First-principles data

L12 NbRh₃, Pd atom occupying a Rh lattice site (Pd_Rh), 16.7% Pd by LDA (VWN) → D(E) averaged from about 0.4 eV below to about 0.4 eV above EF 0.650 states/eV per atom